First-principles data

At the optB86b-vdW level, FeCo2Pt in P4mm shows a D(E) averaged from about 0.2 eV below to about 0.2 eV above E_F of 0.908 states/eV per atom, an average band velocity magnitude at E_F of 3.262 10⁵ m/s, a spin polarization P close to the Fermi level of -54.56 % and a maximum atom-resolved spin moment of 2.657 Bohr magnetons.
According to DFT-PBEsol, NaMn3O6 in C2/m has a formation energy from the elements of -1.8 eV per atom.
At the vdW-DF2 level, VCrFe10Pd4 in Cmmm (remark: doubtful: it includes the strain energy of another functional's geometry) shows a formation energy from the elements of 0.1 eV per atom.
According to DFT (r2SCAN), the neutral point defect Vac_{Sb} (site 2 of 6) in AsGa4In3Sb6 in P1 (28-atom cell) has an average outward relaxation of the first-neighbor shell around the defect of -0.360 Å and a maximum host-atom displacement Δr_max of 1.046 Å.
According to DFT (r2SCAN), the (101) face of Au4Nb in I4/mmm (8.6 Å film) has an E_surf of 1.4 J m⁻².
According to HLE16, the point defect Sb_{S} in Ba3Cr2S6 in R-3c (1 in 24) (remark: not the ground state) has a total magnetic moment per cell of 25 Bohr magnetons and a maximum atom-resolved spin moment of 3.813 Bohr magnetons.
According to DFT-PBEsol, the (101) face of Pt3Rh2 in I4/mmm (8.1 Å film) has a D(E) averaged from about 0.2 eV below to about 0.2 eV above E_F of 1.869 states/eV per atom.
According to HSEsol, CsCuSe4 in P2_12_12_1 has a theoretical maximum gap around the Fermi energy of 1.966 eV and a theoretical E_gap (HOMO-LUMO) of 1.966 eV.
At the PET-OMAD-S (machine-learned potential) level, Ga5Sb3Se3 in Pmm2 shows a formation energy from the elements of -0.3 eV per atom.
At the DFT (r2SCAN) level, the point defect Al_{Ge} (9-fold site) in Co2CuGe2 in P2/c (1 in 12) shows a D(E) averaged from about 0.4 eV below to about 0.4 eV above E_F of 0.460 states/eV per atom, a spin polarization P close to the Fermi level of -3.84 %, a total magnetic moment per cell of 5.017 Bohr magnetons and a maximum atom-resolved spin moment of 0.803 Bohr magnetons.
According to r2SCAN+SOC, the (11-20) face of PtRu6 in R-3m (6.7 Å film) has a WF of 4.5 eV.
At the r2SCAN+rVV10 level, AuMg7 in Fm-3m (remark: doubtful) shows a D(E) averaged from about 0.4 eV below to about 0.4 eV above E_F of 0.454 states/eV per atom.
According to DFT-PBEsol, the (001) surface of RbTiSe2 in C2/c (11.0 Å film) has a magnetization M of 0.2 μB/atom.
According to hybrid DFT (HSE06), the (10-10) face of Co5Fe6Ni in P-3m1 (6.9 Å film) has a WF of 4.1 eV.
According to DFT-PBEsol, the (11-20) face of AuCl2K in P6_3/mmc (7.4 Å film) has an electron affinity (EA) of 2.3 eV.
According to hybrid DFT (HSE06), Sc5RhGa4 in P4/mmm (remark: doubtful: it includes the strain energy of another functional's geometry) has a formation energy from the elements of -0.8 eV per atom.
At the PET-MAD-S 1.6 (machine-learned potential) level, the (010) surface of Rh6CuAl5 in Cmmm (18.8 Å film) shows an E_surf of 2.3 J m⁻².
At the r2SCAN+SOC level, the (110) face of AuNb3 in P4/mmm (11.9 Å film) shows a WF of 4.4 eV.
According to DFT-PBEsol, the neutral point defect Vac_{Co} (8-fold site) in Co4CrGa3 in P4/mmm (32-atom cell, from the pure elements) has a formation energy of 0.4 eV.
According to DFT-PBEsol, the (11-20) face of Br6Hg2NaRb in R-3 (14.2 Å film) (remark: doubtful: the cells may differ in a second way, such as a distortion that only some of them made, so their differences needn't come from the stated change) has an electron affinity (EA) of 4.4 eV.
According to PET-OMat-S (machine-learned potential), CaLa2Cu3 in P4/mmm (remark: without LO-TO splitting) has a top zone-centre optical mode of 166 1/cm.
According to r2SCAN+SOC, the (010) face of O4PtRu in P2_1/c (9.0 Å film) has a WF of 6.4 eV.
At the hybrid DFT (HSE06) level, a film with its surfaces parallel to the (11-20) planes of CuIn2Ni2 (about 8 Å thick (on the ordered crystal's own axes)) shows a WF of 4.3 eV.
At the DFT (r2SCAN) level, Ir8Ta in I4/mmm shows a theoretical energy band gap of 0.0 eV.
According to hybrid DFT (HSE06), F8Li2U in I4/mmm has a mean atomic volume of 13 Å3/atom.
According to DFT (r2SCAN), the neutral point defect As_{Bi} in AsBiSb2Sc4 in P2/m (32-atom cell, from the pure elements) has a formation energy of -1.5 eV.
At the hybrid DFT (HSE06) level, the neutral point defect Vac_{O} (site 2 of 4) in Lu2O4Zn in C2/m (28-atom cell) shows an average outward relaxation of the first-neighbor shell around the defect of -0.052 Å and a maximum host-atom displacement Δr_max of 0.466 Å.
At the HISS+SOC level, the (11-20) face of AlIn4N3P2 in R3m (3.7 Å film) (remark: doubtful: this k-mesh is coarse for a metal) shows a valence band maximum below the vacuum level of 6.2 eV.
According to N12-SX, the (101) face of BrCl2CsPb in P4/mbm (9.4 Å film) has an electron affinity (EA) of 2.2 eV.
At the hybrid DFT (HSE06) level, O substituting for F in FeZrF6 in Fm-3m (4.17% O) shows a D(E) averaged from about 0.4 eV below to about 0.4 eV above E_F of 0.009 states/eV per atom, a total magnetic moment per cell of 17 Bohr magnetons and a maximum atom-resolved spin moment of 4.123 Bohr magnetons.
At the MS-B86bl level, Ag5Al2CuNi2 in Pm shows a theoretical energy band gap of 0.0 eV.
At the DFT (r2SCAN) level, Cu3Ni in R-3m shows a D(E) averaged from about 0.2 eV below to about 0.2 eV above E_F of 0.516 states/eV per atom.